DFT results

V_O with added S near the a-HfO2/a-InGaZn4O7 interface, 0.2 Å into the a-HfO2 from interface 1 by HSE06 (remark: one site in one model) => net spin moment (charge state 0) 0.00 μB, length of the S atom's shortest bond, to Zn (charge state 0) 2.268 Å, intrinsic atomic orbital (IAO) charge of the S atom (charge state 0) -0.76 e
amorphous mixed oxide of indium, gallium and zinc in the atomic proportions 1:1:2, Ga atom (bonded to 5 O; 2.49 Å from the defect) at an O vacancy holding one H (charge +1; as H on metal; the missing O was bonded to 1 In, 1 Ga and 2 Zn; nearest metals Zn at 1.6 Å, In at 2.0 Å, Ga at 2.5 Å, Zn at 3.1 Å and Zn at 3.3 Å) by LAK on r2SCAN geometries (remark: such values missed their lab check; a learned potential made the glass; includes a lasting rearrangement of the glass) => quadrupole coupling C_Q of ⁷¹Ga -27.2 MHz
non-crystalline HfO2 with 6.7 surface OH groups per square nanometer, reaction HfCl4 → HfCl3* + Cl* at a full inhibitor layer of ethanethiol (bound by EtSH + OH* → C2H5S* + H2O; 3.3 per nm²), 1.19 nm² supercell by HSE06-D3(BJ)//r2SCAN+rVV10 (remark: not checked against measurements; one patch of a glass that a learned potential made) => reaction energy (from the separated reactants to the adsorbed products) -1.49 eV
one F atom replacing one O atom in amorphous In-Ga-Zn oxide (In:Ga:Zn atomic ratio 4:2:3), O site originally coordinated by Zn (2.08 Å) and three In (2.11, 2.18, 2.21 Å), EF at the CBM, referenced to ½F2 and ½O2 by HISS (remark: a learned potential made the glass; not checked against measurements; one site in one model) => formation energy (charge +1) -0.82 eV, formation energy (charge -1) 0.65 eV
(101) surface of α-cristobalite SiO2 with a single-silanol density of 4.9 nm⁻², C atom (in C10H12HfLaO3; bonded to H, 2 C and La; one of 10 alike) of the adsorbed product of the step Hf-O-H* + LaCp3 → Hf-O-La(C5H5)2* + CpH (earlier: HfCl4 binds at O-H and loses Cl as HCl, then H2O replaces the grafted group's Cl with OH, releasing HCl (three times)), adsorbate coverage of 0.61 per nm² by r2SCAN on r2SCAN+rVV10 geometries (remark: the product may have lower forms) => Bader charge of C (ground state) -0.26 e, range of the initial-state C 1s shifts over the like atoms (highest less lowest) 0.07 eV
N-vacancy defect near the interface between Si2N2O and Si(001), 2.6 Å from interface 2 in a-Si2N2O, coordinated by 3 Si by TASK (remark: one site in one model; the defect moves or rebonds away from this site; a lower state of another sort isn't counted; the same calculation in HSE06 missed its lab check) => transition level above valence band of Si (+1/0) 0.69 eV
HfF4(100) surface, reaction Hf* + 4 F* + 4 Al(CH3)3(g) → Hf vacancy + Hf(CH3)4(g) + 4 AlF(CH3)2(g) at a top Hf atom (originally bonded to 6 F), 1.52 nm² surface cell by HSE06-D3(BJ)//r2SCAN+rVV10 (remark: r2SCAN+rVV10 missed its lab check on which materials etch) => overall reaction energy per atom removed 4.42 eV
amorphous mixed oxide of indium, gallium and zinc in the atomic proportions 10:1:1, O atom (neighbours In at 2.04 Å (which has 5 O), In at 2.14 Å (6 O), In at 2.17 Å (6 O)), lower-energy rearrangement of defect-free quenched sample 3, with a broadening of 1 eV, photon energies calibrated to the peak measured for ZnO by r2SCAN with half a core hole (remark: not checked against measurements; a learned potential made the glass) => peak cross-section of the O K-edge absorption (1st of 3 peaks) 1.13 Mb, peak cross-section of the O K-edge absorption (2nd of 3 peaks) 0.87 Mb, peak cross-section of the O K-edge absorption (3rd of 3 peaks) 0.92 Mb